Ti<sub>4</sub>Ta<sub>3</sub>VC<sub>8</sub> in C2/m / PET-OMAD-S (machine-learned potential) (remark: without LO-TO splitting) / highest phonon wavenumber at q = 0 (without LO–TO splitting) 736 cm-1
BaSrTi<sub>2</sub>O<sub>6</sub> in P4/mmm / PET-OMAD-S (machine-learned potential) (remark: without LO-TO splitting) / highest phonon wavenumber at q = 0 (without LO–TO splitting) 740 cm-1
MgZrN<sub>2</sub> in Ima2 / PET-MAD-S 1.6 (machine-learned potential) (remark: without LO-TO splitting) / highest phonon wavenumber at q = 0 (without LO–TO splitting) 793 cm-1
C in Fd-3m, ε<sub>biax</sub> = +1.5% in the (001) plane / PBEsol (remark: without LO-TO splitting) / highest phonon wavenumber at q = 0 (without LO–TO splitting) 1281 cm-1 [measured: unstrained C (diamond, Fd-3m): highest zone-centre phonon = 1332 cm⁻¹ (single crystal, Raman)]